DFT results

cubic Sc2O3 (space group Ia-3, No. 206); r2SCAN+rVV10, averaged at 300 K; mean hole mass: 3.54 mₑ
AlSrSbO (space group P63mc, No. 186); r2SCAN+rVV10, averaged at 300 K, over all directions; mean hole mass: 0.57 mₑ
Zn12CdMg11O24 (space group P-3m1, No. 164); r2SCAN+rVV10, averaged at 300 K; mean hole mass: 3.10 mₑ
BaO (space group P63/mmc, No. 194); r2SCAN, averaged at 300 K, over all directions; mean hole mass: 1.45 mₑ